First-principles data

With r²SCAN + SOC, we obtain for Ag3In(AsO4)2 in #12 (remark: The undoped crystal's own electrons and holes change the coefficient by 10 μV/K or more up to 10¹⁸ per cm³ at 600 K and up to 10¹⁹ at 900 K, and the second set's often at heavier doping and lower temperature too. Those values, of which some even have their sign reversed, hang on the gap, and on giving electrons and holes the same relaxation time. r2SCAN usually makes a gap too narrow. HSE06 gives these bands a gap of 2.00 eV) a S (undoped, 600 K) of -615 μV/K and a S (undoped, 900 K) of -426 μV/K.
Calculations on CaSn5Te6 in #12 with r²SCAN + SOC (remark: The undoped crystal's own electrons and holes change the coefficient by 10 μV/K or more up to 10¹⁸ per cm³ at 600 K and up to 10¹⁹ at 900 K, and the second set's often at heavier doping and lower temperature too. Those values hang on the gap, and on giving electrons and holes the same relaxation time. r2SCAN usually makes a gap too narrow. HSE06 gives these bands a gap of 0.51 eV) yield an undoped thermopower at room temperature with ∇T along the direction of best electrical conduction of 181 μV/K, an undoped thermopower at 600 K with ∇T along the direction of best electrical conduction of 83 μV/K, an undoped thermopower at 900 K with ∇T along the direction of best electrical conduction of 25 μV/K, a zero-doping Seebeck coefficient at room temperature in the second most conductive principal direction of 70 μV/K, a zero-doping Seebeck coefficient at 600 K in the second most conductive principal direction of 109 μV/K and a zero-doping Seebeck coefficient at 900 K in the second most conductive principal direction of 2 μV/K.